{"compound": "amorphous HfO2 with 6.7 OH/nm²", "system": "reaction [C6H5S]* + HfCp(NMe2)3 → NMe2* + [C6H5S]Hf(C5H5)(NMe2)2 (HfCp(NMe2)3 = (cyclopentadienyl)tris(dimethylamido)hafnium) at a full inhibitor layer of benzenethiol (bound by PhSH + OH* → C6H5S* + H2O; 4.2 per nm²), lateral cell area: 1.19 nm²", "method": "r²SCAN+rVV10", "remark": "not checked against measurements; a higher saddle may lie on the way; from a constrained structure, not a true saddle; one patch of a glass that a learned potential made", "ETS − E(separated reactants) [eV]": 2.58, "activation barrier relative to the adsorbed state [eV]": 3.41}
{"compound": "Ru(0001) (clean surface)", "system": "reaction Ru(cymene)(chd) → C16H21Ru* + H* (by C-H scission; Ru(cymene)(chd) = (1,3-cyclohexadiene)(p-cymene)ruthenium) at a full inhibitor layer of aniline (bound by aniline → C6H6N* + ½ H2; 1.9 per nm²), lateral cell area: 1.57 nm²", "method": "rev-vdW-DF2//r²SCAN+rVV10", "remark": "not checked against measurements", "ETS − E(separated reactants) [eV]": 0.00, "activation barrier relative to the adsorbed state [eV]": 0.99, "change in transition-state energy due to the inhibitor (inhibited − uninhibited, most favorable site on each) [eV]": 1.83, "ΔEr for forming the adsorbed products from the non-interacting reactants [eV]": -0.54}